Calculated properties

According to r2SCAN, an O atom (bonded to 1 In, 1 Ga and 2 Zn; 3.77 Å from the defect) at an O vacancy (charge 0; the missing O was bonded to 3 In and 1 Zn; nearest metals In at 1.7 Å, Zn at 2.0 Å, In at 2.5 Å, In at 2.9 Å and In at 2.9 Å) in InGaZnO4 in a low-density amorphous state at 5.53 g/cm³ (remark: not checked against measurements; a learned potential made the glass; with the core hole its sign may differ) has an initial-state chemical shift of the O 1s binding energy from its mean in the defect-free film of 0.29 eV and an initial-state O 1s core-level shift (CLS) from the same atom's binding energy in the pristine structure of -0.28 eV.